Calculated properties

* Mg3Co2Mn2O8 (C2/m): r2SCAN+U net magnetic moment 0.13 μB per atom